Simulation summary

When the reaction BCl* → B* + Cl* on Co(0001) is calculated with rev-vdW-DF2 (remark: not checked against measurements), the reaction energy at infinite separation of the adsorbed species is 0.21 eV.
When the reaction AlH2F* → AlHF* + H* on Ru(0001) is calculated with optB88-vdW//rev-vdW-DF2 (remark: this method puts whole depositions too far uphill), the reaction energy at infinite separation of the adsorbed species is -0.02 eV.
We ran r2SCAN+rVV10//rev-vdW-DF2 on the loss of one H atom from adsorbed CH3CHCHC to the Co/Si-terminated CoSi(100) surface, leaving CH3CCHC* and H* (remark: not checked against measurements; the slab's lower magnetic state isn't used) and found that its reaction energy at infinite separation of the adsorbed species is 0.16 eV.
We ran r2SCAN+rVV10//rev-vdW-DF2 on the elementary step CCHCHCHCCH2CH2CO* + O* → CCHCHCHCCHCH2CO* + OH* on Rh(111) (remark: not checked against measurements; the slab's lower magnetic state isn't used) and found that its reaction energy at infinite separation of the adsorbed species is 0.12 eV.
When the reaction SiMe3(NHSiMe3) → SiMe3* + NHSiMe3* (SiMe3(NHSiMe3) = hexamethyldisilazane) on amorphous HfO2 with 6.7 OH/nm² (supercell area of 1.19 nm²) is calculated with ωB97M-V//r2SCAN+rVV10 (remark: not checked against measurements; a product has no bond to the surface, and might desorb; one patch of a glass that a learned potential made), the ΔE_rxn (separated reactants → adsorbed products) is -0.88 eV.
We ran rev-vdW-DF2 on loss of one Cl atom from adsorbed SiCl3OCH(CH3)2 to the surface, forming SiCl2OCH(CH3)2* and Cl*, on Si-terminated TiSi2 (C54) (111) (remark: not checked against measurements) and found that its reaction energy at infinite separation of the adsorbed species is -0.77 eV.
When the reaction B-O + NH3 → B-NH2 + H-O of one molecule with one B-O bond in borosilicate glass with a 4:15 molar ratio of boron to silicon (model composition Si30B8O72) (one reaction site chosen for a low transition state: 1.37 Å bond, attacked B 3-fold coordinated by O, leaving O linked to 1 B and 1 Si at 124° from the bond) is calculated with rev-vdW-DF2 on r2SCAN+rVV10 geometries (remark: the same calculation in r2SCAN+rVV10 missed its lab check on reaction energies; the glass is a bond-switching model), the energy change on reaction, starting from the free gas and the gas-free glass (negative when favoured) is -0.34 eV.
When the decomposition of surface-bound OBO to surface-bound BO and oxygen adatom on Mo(321) is calculated with optB88-vdW//rev-vdW-DF2 (remark: not checked against measurements), the reaction energy at infinite separation of the adsorbed species is -0.11 eV.
When the reaction Cl* + H* → HCl(g) (recombinative desorption) at the two atoms of one dimer (Si-Cl and Si-H) on otherwise H-covered Si(001)-2×1 at ε∥ = −3.0% (surface supercell of 2.22 nm²) is calculated with r2SCAN+rVV10 (remark: not checked against measurements), the E_rxn to fully separated products is 3.05 eV, the reaction energy, final state = products on the surface before desorption is 2.77 eV and the energy required to desorb the gaseous product is 0.28 eV.
We ran rev-vdW-DF2//r2SCAN+rVV10 on the reaction O-H* + Hf(NMe2)4 → O-Hf(NMe2)3* + HNMe2 (Hf(NMe2)4 = tetrakis(dimethylamido)hafnium) at a full inhibitor layer of butanethiol (bound by BuSH + OH* → C4H9S* + H2O; 3.0 per nm²), less one molecule per cell, on hydroxylated monoclinic ZrO2(-111), with 4.5 bridging OH per nm² (1.33 nm² cell) (remark: not checked against measurements; the separated products may be too high) and found that its ΔE_r for non-interacting reactants going to non-interacting products is -0.58 eV.
We ran rev-vdW-DF2//r2SCAN+rVV10 on the reaction H* + H* → H2(g) (recombinative desorption) at two bonded surface atoms (Al-H and N-H) on otherwise clean GaN(10-10) (1.32 nm² cell) (remark: not checked against measurements) and found that its E_rxn to fully separated products is 1.58 eV, its reaction energy, final state = products on the surface before desorption is 1.38 eV and its energy required to desorb the gaseous product is 0.20 eV.
We ran optB88-vdW//r2SCAN+rVV10 on the reaction O-H* + SiMe2(NMe2)2 → O-SiMe2(NMe2)* + HNMe2 (SiMe2(NMe2)2 = bis(dimethylamino)dimethylsilane) on methylated amorphous SiO2 with 2.8 Si-CH3/nm² and 1.4 OH/nm² (model of SiOCH) (supercell area of 1.45 nm²) (remark: not checked against measurements; one patch of a glass that a learned potential made; the slab may have a lower form) and found that its ΔE_rxn (separated reactants → adsorbed products) is -1.78 eV, its ΔE_r for non-interacting reactants going to non-interacting products is -1.20 eV and its energy of desorption of the volatile product is 0.57 eV.
We ran rev-vdW-DF2 on the dissociation of adsorbed RuCl(CO) into adsorbed RuCl and CO on Al-terminated RuAl(100) with 5.6 preadsorbed I atoms per nm² (A = 1.07 nm²) (remark: this method puts whole depositions too far uphill; the surface itself rearranges) and found that its reaction energy at infinite separation of the adsorbed species is 0.97 eV.
When the reaction Hf(OiPr)4 → Hf(OiPr)3* + OiPr* (Hf(OiPr)4 = tetraisopropoxohafnium) on bare W(110) slab (supercell area of 1.48 nm²) is calculated with optB88-vdW//r2SCAN+rVV10 (remark: not checked against measurements), the ΔE_rxn (separated reactants → adsorbed products, surface annealed) is -3.37 eV.
When the reaction Ir(MeCp)* + H* → Ir* + MeCpH* on Ir(111) (MeCpH: 1-methylcyclopentadiene) is calculated with optB88-vdW//rev-vdW-DF2 (remark: this method puts whole depositions too far uphill), the reaction energy at infinite separation of the adsorbed species is 1.06 eV.
When Ti(CH3)Cl2* + AlH3Cl* → TiH(CH3)Cl2* + AlH2Cl* on Al3Ti(110) (Al termination) is calculated with optB88-vdW//rev-vdW-DF2 (remark: this method puts whole depositions too far uphill), the reaction energy at infinite separation of the adsorbed species is -0.53 eV.
When the reaction HfCp2Me2 → Hf(C5H5)2Me* + Me* (HfCp2Me2 = bis(cyclopentadienyl)dimethylhafnium) on OH-terminated a-MoO3 (4.1 OH/nm²) as a model for molybdenum native oxide (supercell area of 1.46 nm²) is calculated with ωB97M-V//r2SCAN+rVV10 (remark: not checked against measurements; one patch of a glass that a learned potential made), the ΔE_rxn (separated reactants → adsorbed products) is -2.09 eV.
We ran r2SCAN+rVV10//rev-vdW-DF2 on SiCl2F(ads) → SiClF(ads) + Cl(ads) on Si-terminated tetragonal MoSi2(112) (remark: not checked against measurements) and found that its reaction energy at infinite separation of the adsorbed species is -0.27 eV.
When the loss of one F atom from adsorbed Al(CH3)3F to the Al/Ir-terminated IrAl(110) surface, leaving Al(CH3)3* and F* is calculated with optB88-vdW//rev-vdW-DF2 (remark: this method puts whole depositions too far uphill; a bond is so stretched that an adsorbate may be little more than its pieces), the reaction energy at infinite separation of the adsorbed species is 0.63 eV.
When the reaction N-H* + HfCl4 → N-HfCl3* + HCl at a full inhibitor layer of butyltrihydroxysilane (bound by Si(nBu)(OH)3 + NH2* → SiC4H11O3* + NH3; 3.4 per nm²) on amorphous Si3N4 surface with 4.3 NH2 nm⁻² and 4.3 NH nm⁻² (supercell area of 1.16 nm²) is calculated with HSE06-D3(BJ)//r2SCAN+rVV10 (remark: not checked against measurements; its edge-sharing tetrahedra may be unusually reactive; one patch of a glass that a learned potential made; the separated products may be too high; the slab has a lower form), the ΔE_r for non-interacting reactants going to non-interacting products is 0.89 eV.
We ran RPBE//r2SCAN+rVV10 on the reaction Cl* + H* → HCl(g) (recombinative desorption) at the two atoms of one dimer (Ge-Cl and Ge-H) on otherwise clean Ge0.875Sn0.125(001)(2×1) of an unrelaxed epilayer lattice-locked to germanium, −1.9% biaxial strain (surface supercell of 2.56 nm²) (remark: not checked against measurements; one random arrangement of the alloy) and found that its E_rxn to fully separated products is 1.23 eV, its reaction energy, final state = products on the surface before desorption is 1.28 eV and its energy required to desorb the gaseous product is -0.05 eV.
We ran optB88-vdW//rev-vdW-DF2 on the reaction of adsorbed Al(C2H5)3 with adsorbed TiCl4 to give adsorbed Al(C2H5)3Cl and adsorbed TiCl3 on Al-terminated γ-TiAl(110) (remark: this method puts whole depositions too far uphill) and found that its reaction energy at infinite separation of the adsorbed species is 0.35 eV.
We ran r2SCAN+rVV10 on the reaction MoO2Cl2 → MoOCl2* + O* on bare TiC(100) (1.21 nm² cell) (remark: not checked against measurements; a structure isn't fully relaxed) and found that its ΔE_rxn (separated reactants → adsorbed products) is -2.30 eV.
We ran rev-vdW-DF2 on r2SCAN+rVV10 geometries on the reaction Si-O + HF → Si-F + H-O of one molecule with one Si-O bond in amorphous Si42C10O64 cell representing H-free SiOC with 9 at.% C (for one 1.67 Å Si–O bond chosen for its low-energy transition state, attacked Si coordinated by 4 O, leaving O by 2 Si, Si–O–Si angle 133°) (remark: the same calculation in r2SCAN+rVV10 missed its lab check on reaction energies; the glass is a bond-switching model) and found that its energy change on reaction, starting from the free gas and the gas-free glass (negative when favoured) is -1.38 eV.
We ran rev-vdW-DF2 on Si3H8* + Cl* → SiH3SiH2SiH2* + HCl* on Si-terminated RhSi(011) (MnP-type, b < a < c) (remark: not checked against measurements) and found that its reaction energy at infinite separation of the adsorbed species is 0.13 eV.
When the dissociation of adsorbed Al(CH3CH(CH2)CH3)2(Cp) into adsorbed Al(CH3CH(CH2)CH3)2 and adsorbed Cp on Al/Sc-terminated Al3Sc(111) is calculated with RPBE//rev-vdW-DF2 (remark: this method puts whole depositions too far uphill), the reaction energy at infinite separation of the adsorbed species is -1.30 eV.
When the reaction N2* → 2 N* on Hf/N-terminated HfN(100) is calculated with r2SCAN+rVV10//rev-vdW-DF2 (remark: not checked against measurements; the program warned about an electronic state), the reaction energy at infinite separation of the adsorbed species is 0.79 eV.
When the reaction C4H10O3P* + H2 → BuPO3H2 + H* at a full inhibitor layer of butylphosphonic acid (bound by BuPO3H2 + OH* → PC4H10O3* + H2O; 3.4 per nm²) on amorphous TiO2 with 4.1 OH/nm² (supercell area of 1.46 nm²) is calculated with ωB97M-V//r2SCAN+rVV10 (remark: r2SCAN+rVV10 missed its lab check on layers' densities and losses; one patch of a glass that a learned potential made), the ΔE_rxn (separated reactants → adsorbed products) is 1.84 eV, the ΔE_r for non-interacting reactants going to non-interacting products is 3.26 eV and the energy of desorption of the volatile product is 1.42 eV.
When the reaction CoCp(CO)2 → Co(C5H5)(CO)* + CO (CoCp(CO)2 = dicarbonyl(cyclopentadienyl)cobalt) on amorphous Al2O3 with 7.2 OH/nm² (supercell area of 1.11 nm²) is calculated with HSE06-D3(BJ)//r2SCAN+rVV10 (remark: not checked against measurements; one patch of a glass that a learned potential made; the slab has a lower form), the ΔE_rxn (separated reactants → adsorbed products) is 0.33 eV, the ΔE_r for non-interacting reactants going to non-interacting products is 0.56 eV and the energy of desorption of the volatile product is 0.22 eV.
When Al(Me-amd)(CH3)* → Al(Me-amd)* + CH3* on the Al/Rh-terminated RhAl(110) surface (Me-amd: N,N'-dimethylacetamidinate) is calculated with RPBE//rev-vdW-DF2 (remark: this method puts whole depositions too far uphill), the reaction energy at infinite separation of the adsorbed species is -0.20 eV.
We ran rev-vdW-DF2 on decomposition of adsorbed CH2OH to adsorbed CH2 and adsorbed OH on Al-terminated θ-CuAl2(001) (remark: not checked against measurements) and found that its reaction energy at infinite separation of the adsorbed species is -2.01 eV.
We ran RPBE//rev-vdW-DF2 on the reaction CH2C(N)CHO* → CH2C(N)CO* + H* on Cu(111) (remark: not checked against measurements) and found that its reaction energy at infinite separation of the adsorbed species is 0.88 eV.